## monoclinic VCr2Se2Te4 (C2/m, No. 12), two-dimensional structure, layer count 1
rVV10 results
ΔH_f: -0.16 eV atom⁻¹

## orthorhombic WMo2VS8 (Pmm2, No. 25)
vdW-DF-C09 results
ΔH_f: -1.25 eV atom⁻¹

## hexagonal HfZr (P-6m2, No. 187)
DFT (PBEsol) results
ΔH_f: 0.00 eV atom⁻¹

## monoclinic Sb3GaS4Te2 (Cm, No. 8)
rev-vdW-DF2 results
ΔH_f: -0.31 eV atom⁻¹

## tetragonal Y5Ir3 (P4/ncc, No. 130)
DFT (PBE) results
ΔH_f: -0.79 eV atom⁻¹

## cubic Zn4HfSnO8 (F-43m, No. 216)
DFT (PBEsol) results
ΔH_f: -1.87 eV atom⁻¹

## tetragonal AuCu2AsS4 (P-42m, No. 111)
DFT (PBE) results
ΔH_f: -0.08 eV atom⁻¹

## ScAlN2 (I41/amd)
PET-OMat-S (machine-learned potential) results
ΔH_f: -1.50 eV atom⁻¹

## HfWN2 (P-6m2)
DFT (LDA) results
remark: doubtful: it includes the strain energy of another functional's geometry
ΔH_f: -1.15 eV atom⁻¹

## PtSTe (P3m1)
PBE+D3(BJ) results
ΔH_f: -0.40 eV atom⁻¹

## tetragonal WGeSi (I4mm, No. 107)
PET-MAD-S 1.6 (machine-learned potential) results
ΔH_f: -0.06 eV atom⁻¹

## Ba3AlAs3 (Cmce)
DFT (PBEsol) results
ΔH_f: -1.06 eV atom⁻¹

## orthorhombic Sc2InN3 (Immm, No. 71)
DFT (PBEsol) results
remark: doubtful: it includes the strain energy of another functional's geometry
ΔH_f: -1.30 eV atom⁻¹

## AlGa2B3P6 (Cm)
PET-MAD-S 1.6+D3(BJ) (machine-learned potential) results
ΔH_f: -0.27 eV atom⁻¹

## NbWTeS3, two-dimensional structure
DFT (PBEsol) results
ΔH_f: -0.81 eV atom⁻¹

## HfZrSe4, sheet
PET-MAD-S 1.6+D3(BJ) (machine-learned potential) results
ΔH_f: -1.48 eV atom⁻¹

## hexagonal Re2C (P63/mmc, No. 194)
PBEsol+SOC results
remark: doubtful: it includes the strain energy of another functional's geometry
ΔH_f: -0.08 eV atom⁻¹

## monoclinic Al8C3SiGe2 (Cm, No. 8)
PET-MAD-S 1.6 (machine-learned potential) results
ΔH_f: 0.08 eV atom⁻¹

## monoclinic WMoO6 (Pm, No. 6)
DFT (LDA) results
remark: doubtful: it includes the strain energy of another functional's geometry
ΔH_f: -2.33 eV atom⁻¹

## orthorhombic MoReS2Te2 (Imm2, No. 44)
DFT (PBEsol) results
ΔH_f: -0.54 eV atom⁻¹

## orthorhombic NbMoN2 (Imm2, No. 44)
DFT (PBEsol) results
ΔH_f: -0.95 eV atom⁻¹

## Rh3Co4Ru5 (C2)
DFT (PBE) results
remark: doubtful: it includes the strain energy of another functional's geometry
ΔH_f: 0.10 eV atom⁻¹

## tetragonal AuGaAl (P4mm, No. 99)
DFT (r2SCAN) results
remark: doubtful: it includes the strain energy of another functional's geometry
ΔH_f: -0.16 eV atom⁻¹

## tetragonal Ni3IrGe2Si2 (I4mm, No. 107)
SevenNet-0 (machine-learned potential) results
ΔH_f: -0.37 eV atom⁻¹